Calculated properties

formula  system  functional  net spin on the atom (in its Voronoi cell) [electrons]
m-HfO2  vacancy–S complex (VO–SO), charge +1, spin 1/2, on the O site with 3 Hf at a mean 2.08 Å and the O site with 3 Hf at a mean 2.08 Å, about C1 symmetry, nucleus: Hf with 6 O at 2.04 to 2.22 Å, with the most spin  r²SCAN on HSE06 geometries  0.226
4H-SiC  complex formed by the H interstitial and a vanadium-on-Si substitution, 4H polytype, charge -2, spin 1, on the quasi-cubic site of Si, about Cs symmetry, nucleus: V with 1 H at 1.70 Å and 4 C at 2.05 to 2.10 Å, part of the defect and with the most spin  DD-PBE0 on HSE06 geometries  1.775